Computed values

transition-state theory on r²SCAN+rVV10 predicts that the reaction O-Zr(NEtMe)3* + H2S → O-Zr(NEtMe)2(SH)* + HNEtMe (co-reactant's ligand exchange; following O-H* + Zr(NEtMe)4 → O-Zr(NEtMe)3* + HNEtMe; the grafted Zr is bonded to one O and one OH of the surface) on α-cristobalite SiO2(101) with 4.9 single silanols per nm² (1.63 nm² cell) (remark: this method missed its lab check on barriers) has a log k (k in s⁻¹) for crossing the barrier from an intermediate, 100 °C of 4.9, a log k (k in s⁻¹) for crossing the barrier from an intermediate, 200 °C of 6.0, a log k (k in s⁻¹) for crossing the barrier from an intermediate, 300 °C of 6.8 and a log k (k in s⁻¹) for crossing the barrier from an intermediate, 400 °C of 7.3.